Calculated properties

We ran r2SCAN+rVV10 on magnesium replacing tin in stannite-type AZTS (1 of 4 replaced) (remark: doubtful: the moment doesn't fit the electron count, so bands are partly filled on this k-mesh) and found that its net spin moment of the cell is 0.769 μB and its largest spin moment on one atom is 0.062 μB.
We ran DFT-r2SCAN on a KRuPb2O6(010) slab (P21/c, monoclinic) (9.4 Å thin film) and found that its magnetic moment is 0.17 μB/atom.
We ran B3PW91 on Ta substituting for Sn in SnSb2Te4 (R-3m) (1 in 4) (remark: doubtful) and found that its theoretical widest gap near the Fermi level is 0.495 eV and its theoretical gap between filled and empty levels is 0.495 eV.
We ran PBEsol+D3 on a neutral Ba-on-La antisite in BaLaAuTe3 (P21/m) (24-atom cell, from the pure elements) (remark: doubtful: it includes the strain energy of another functional's geometry) and found that its formation energy is 0.76 eV.
We ran r2SCAN+D3(BJ)-ATM+SOC on silver replacing gold in L12-ordered Au3Cu (1 of 24 replaced) (remark: doubtful: it includes the strain energy of another functional's geometry) and found that its substitution energy is 0.00 eV.
We ran MS-PBEl on a neutral Pt vacancy (site 2 of 3) in Y2RhPt5 (Pbam) (32-atom cell, from the pure elements) (remark: doubtful: it includes the strain energy of another functional's geometry) and found that its formation energy is 1.93 eV.
When Ag2HgSiOTe2Se (Cm, monoclinic) is calculated with DFT-HSE06, the energy of mixing from Ag2HgSiOTe3 and Ag2HgSiOSe3 in the Cm structure is -1.061 meV/atom.
We ran DFT-r2SCAN on a LaAuZn2(001) slab (Cmcm, orthorhombic) (13.5 Å thin film) and found that its surface energy is 1.09 J/m2.